{"compound": "MgZr3P", "space_group": "Pm-3m", "method": "DFT-r2SCAN", "Poisson's ratio (Voigt–Reuss–Hill average)": 0.264, "longitudinal wave speed c_L in a polycrystal [km s⁻¹]": 6.110, "shear sound speed (polycrystalline) [km s⁻¹]": 3.462, "elastic Debye temperature θ_D [K]": 399.4}
{"compound": "SrPdCl6", "space_group": "R-3", "method": "DFT-HSE06", "remark": "doubtful: two programs disagree under PBEsol", "Poisson's ratio (Voigt–Reuss–Hill average)": 0.300, "longitudinal wave speed c_L in a polycrystal [km s⁻¹]": 3.233}
{"compound": "caesium hexachloroniobate(V)", "space_group": "F-43m", "method": "DFT-r2SCAN", "Poisson's ratio (Voigt–Reuss–Hill average)": 0.331, "longitudinal wave speed c_L in a polycrystal [km s⁻¹]": 1.943, "shear sound speed (polycrystalline) [km s⁻¹]": 0.977, "elastic Debye temperature θ_D [K]": 100.0}
{"compound": "Mg1 Ni4 Zr1", "space_group": "F-43m", "method": "DFT-HSE06", "Poisson's ratio (Voigt–Reuss–Hill average)": 0.311, "longitudinal wave speed c_L in a polycrystal [km s⁻¹]": 5.867, "shear sound speed (polycrystalline) [km s⁻¹]": 3.074, "elastic Debye temperature θ_D [K]": 434.3}
{"compound": "antifluorite magnesium methanide", "method": "vdW-DF-cx", "Poisson's ratio (Voigt–Reuss–Hill average)": 0.164, "longitudinal wave speed c_L in a polycrystal [km s⁻¹]": 8.851, "shear sound speed (polycrystalline) [km s⁻¹]": 5.610, "elastic Debye temperature θ_D [K]": 764.1}
{"compound": "Ba3ScO", "space_group": "Pm-3m", "method": "DFT-PBEsol", "Poisson's ratio (Voigt–Reuss–Hill average)": 0.274, "longitudinal wave speed c_L in a polycrystal [km s⁻¹]": 3.232, "shear sound speed (polycrystalline) [km s⁻¹]": 1.803, "elastic Debye temperature θ_D [K]": 187.0}
{"compound": "La3RuSi", "space_group": "Pm-3m", "method": "DFT-PBEsol", "Poisson's ratio (Voigt–Reuss–Hill average)": 0.308, "longitudinal wave speed c_L in a polycrystal [km s⁻¹]": 3.994, "shear sound speed (polycrystalline) [km s⁻¹]": 2.102, "elastic Debye temperature θ_D [K]": 225.6}
{"compound": "Co1 Ga1 Ru1 Zr1", "space_group": "F-43m", "method": "DFT-r2SCAN", "Poisson's ratio (Voigt–Reuss–Hill average)": 0.289, "longitudinal wave speed c_L in a polycrystal [km s⁻¹]": 5.956, "shear sound speed (polycrystalline) [km s⁻¹]": 3.244, "elastic Debye temperature θ_D [K]": 441.7}
{"compound": "In1 Mo4 Ti1", "space_group": "F-43m", "system": "on the lattice of TiFe4In", "method": "DFT-PBEsol", "Poisson's ratio (Voigt–Reuss–Hill average)": 0.370, "longitudinal wave speed c_L in a polycrystal [km s⁻¹]": 7.857, "shear sound speed (polycrystalline) [km s⁻¹]": 3.573, "elastic Debye temperature θ_D [K]": 512.9}
{"compound": "Cd1 Hg3 S4", "space_group": "P-43m", "system": "on the lattice of MgHg3S4", "method": "DFT-r2SCAN", "Poisson's ratio (Voigt–Reuss–Hill average)": 0.407, "longitudinal wave speed c_L in a polycrystal [km s⁻¹]": 3.504, "shear sound speed (polycrystalline) [km s⁻¹]": 1.387, "elastic Debye temperature θ_D [K]": 159.7}
{"compound": "N1 Pt1 V3", "space_group": "Pm-3m", "method": "DFT-r2SCAN", "Poisson's ratio (Voigt–Reuss–Hill average)": 0.302, "longitudinal wave speed c_L in a polycrystal [km s⁻¹]": 6.544, "shear sound speed (polycrystalline) [km s⁻¹]": 3.482, "elastic Debye temperature θ_D [K]": 506.6}
{"compound": "krypton", "space_group": "Fm-3m", "method": "r²SCAN+D3(BJ)", "Poisson's ratio (Voigt–Reuss–Hill average)": 0.249}
{"compound": "Bi1 Hf1", "space_group": "P2_13", "method": "DFT-PBEsol", "Poisson's ratio (Voigt–Reuss–Hill average)": 0.308, "longitudinal wave speed c_L in a polycrystal [km s⁻¹]": 3.476, "shear sound speed (polycrystalline) [km s⁻¹]": 1.832, "elastic Debye temperature θ_D [K]": 213.6}
{"compound": "Au1 Ni3 O1", "space_group": "Pm-3m", "method": "SOGGA", "Poisson's ratio (Voigt–Reuss–Hill average)": 0.377, "longitudinal wave speed c_L in a polycrystal [km s⁻¹]": 5.005, "shear sound speed (polycrystalline) [km s⁻¹]": 2.223, "elastic Debye temperature θ_D [K]": 336.2}
{"compound": "Cu1 V7", "space_group": "Im-3m", "method": "BEEF-vdW", "Poisson's ratio (Voigt–Reuss–Hill average)": 0.371, "longitudinal wave speed c_L in a polycrystal [km s⁻¹]": 6.120, "shear sound speed (polycrystalline) [km s⁻¹]": 2.771, "elastic Debye temperature θ_D [K]": 393.0}
{"compound": "BaLaPt4", "space_group": "F-43m", "method": "DFT-PBEsol", "Poisson's ratio (Voigt–Reuss–Hill average)": 0.329, "longitudinal wave speed c_L in a polycrystal [km s⁻¹]": 3.927, "shear sound speed (polycrystalline) [km s⁻¹]": 1.982, "elastic Debye temperature θ_D [K]": 244.2}
{"compound": "KVCl6", "space_group": "F-43m", "method": "DFT-PBEsol", "Poisson's ratio (Voigt–Reuss–Hill average)": 0.355, "longitudinal wave speed c_L in a polycrystal [km s⁻¹]": 2.434, "shear sound speed (polycrystalline) [km s⁻¹]": 1.154, "elastic Debye temperature θ_D [K]": 128.2}
{"compound": "MgHf3C", "space_group": "Pm-3m", "method": "DFT-PBEsol", "Poisson's ratio (Voigt–Reuss–Hill average)": 0.217, "longitudinal wave speed c_L in a polycrystal [km s⁻¹]": 5.105, "shear sound speed (polycrystalline) [km s⁻¹]": 3.070, "elastic Debye temperature θ_D [K]": 385.0}
{"compound": "Ir2 Ta1", "space_group": "Fd-3m", "method": "DFT-PBEsol", "Poisson's ratio (Voigt–Reuss–Hill average)": 0.310, "longitudinal wave speed c_L in a polycrystal [km s⁻¹]": 5.075, "shear sound speed (polycrystalline) [km s⁻¹]": 2.664, "elastic Debye temperature θ_D [K]": 354.3}
{"compound": "As1 Fe3", "space_group": "P6_3/mmc", "method": "DFT-r2SCAN", "Poisson's ratio (Voigt–Reuss–Hill average)": 0.349, "longitudinal wave speed c_L in a polycrystal [km s⁻¹]": 5.019, "shear sound speed (polycrystalline) [km s⁻¹]": 2.419, "elastic Debye temperature θ_D [K]": 347.7}
{"compound": "TiZnCd2", "space_group": "P4/mmm", "system": "on the lattice of TiZnIn2", "method": "DFT-HSE06", "remark": "doubtful", "Poisson's ratio (Voigt–Reuss–Hill average)": 0.279, "longitudinal wave speed c_L in a polycrystal [km s⁻¹]": 4.115, "shear sound speed (polycrystalline) [km s⁻¹]": 2.279, "elastic Debye temperature θ_D [K]": 285.1}
{"compound": "Fe2Co", "space_group": "I4/mmm", "method": "DFT-r2SCAN", "Poisson's ratio (Voigt–Reuss–Hill average)": 0.274, "longitudinal wave speed c_L in a polycrystal [km s⁻¹]": 6.383, "shear sound speed (polycrystalline) [km s⁻¹]": 3.563, "elastic Debye temperature θ_D [K]": 522.9}
{"compound": "spinel-type lithium orthomolybdate", "method": "DFT-PBEsol", "Poisson's ratio (Voigt–Reuss–Hill average)": 0.274, "longitudinal wave speed c_L in a polycrystal [km s⁻¹]": 5.591, "shear sound speed (polycrystalline) [km s⁻¹]": 3.120, "elastic Debye temperature θ_D [K]": 471.7}
{"compound": "Mg1 O4 Sr3", "space_group": "Pm-3m", "method": "DFT-r2SCAN", "Poisson's ratio (Voigt–Reuss–Hill average)": 0.233, "longitudinal wave speed c_L in a polycrystal [km s⁻¹]": 6.432, "shear sound speed (polycrystalline) [km s⁻¹]": 3.796, "elastic Debye temperature θ_D [K]": 499.5}
{"compound": "SrScNi2Ga2", "space_group": "P-3m1", "system": "on the lattice of SrScPt2Ga2", "method": "DFT-r2SCAN", "Poisson's ratio (Voigt–Reuss–Hill average)": 0.246, "longitudinal wave speed c_L in a polycrystal [km s⁻¹]": 4.235, "shear sound speed (polycrystalline) [km s⁻¹]": 2.459, "elastic Debye temperature θ_D [K]": 296.1}
{"compound": "Ba1 O3 Ta1", "space_group": "Pm-3m", "method": "DFT-r2SCAN", "Poisson's ratio (Voigt–Reuss–Hill average)": 0.279, "longitudinal wave speed c_L in a polycrystal [km s⁻¹]": 6.120, "shear sound speed (polycrystalline) [km s⁻¹]": 3.389, "elastic Debye temperature θ_D [K]": 469.3}
{"compound": "Pd7Ge", "space_group": "Fm-3m", "method": "DFT-PBEsol", "Poisson's ratio (Voigt–Reuss–Hill average)": 0.386, "longitudinal wave speed c_L in a polycrystal [km s⁻¹]": 4.761, "shear sound speed (polycrystalline) [km s⁻¹]": 2.051, "elastic Debye temperature θ_D [K]": 282.6}
{"compound": "Cu3Mg", "space_group": "Pm-3m", "system": "on the lattice of Cu3Ag", "method": "DFT (LDA)", "Poisson's ratio (Voigt–Reuss–Hill average)": 0.330, "longitudinal wave speed c_L in a polycrystal [km s⁻¹]": 5.133, "shear sound speed (polycrystalline) [km s⁻¹]": 2.587, "elastic Debye temperature θ_D [K]": 375.2}
{"compound": "O1 Ti3 Zr1", "space_group": "Pm-3m", "method": "DFT (LDA)", "Poisson's ratio (Voigt–Reuss–Hill average)": 0.315, "longitudinal wave speed c_L in a polycrystal [km s⁻¹]": 6.598, "shear sound speed (polycrystalline) [km s⁻¹]": 3.431, "elastic Debye temperature θ_D [K]": 470.8}
{"compound": "AuPAs", "space_group": "P213", "method": "DFT-r2SCAN", "Poisson's ratio (Voigt–Reuss–Hill average)": 0.348, "longitudinal wave speed c_L in a polycrystal [km s⁻¹]": 4.263, "shear sound speed (polycrystalline) [km s⁻¹]": 2.058, "elastic Debye temperature θ_D [K]": 257.9}
{"compound": "Ba1 Br6 Ge1", "space_group": "Fm-3m", "method": "DFT-PBEsol", "Poisson's ratio (Voigt–Reuss–Hill average)": 0.381}
{"compound": "Ca3 O4 Sr1", "space_group": "Pm-3m", "method": "DFT-r2SCAN", "Poisson's ratio (Voigt–Reuss–Hill average)": 0.223, "longitudinal wave speed c_L in a polycrystal [km s⁻¹]": 7.415, "shear sound speed (polycrystalline) [km s⁻¹]": 4.428, "elastic Debye temperature θ_D [K]": 593.9}